Simulation summary

Al1 Cu1 Ir1 Ti1 in F-43m, #216, (1 1 0)-oriented surface, d_slab = 10.7 Å by rMS-RPBEl -> density of states within about 0.2 eV of the Fermi level 0.636 states/eV per atom
TiIrZn2 in F-43m by DFT (PBEsol) -> density of states within about 0.2 eV of the Fermi level 0.773 states/eV per atom, mean Fermi velocity 3.148 10⁵ m/s, shear modulus (Hill average) 33.27 GPa, Young's modulus (Hill average) 93.96 GPa, elastic constant C11 184.9 GPa, elastic constant C12 174.0 GPa